Calculated properties

Task: estimate the r2SCAN+rVV10 result for LiTl3O2 (space group C2/m).
Answer: energy separation between the two highest valence bands 0.28 eV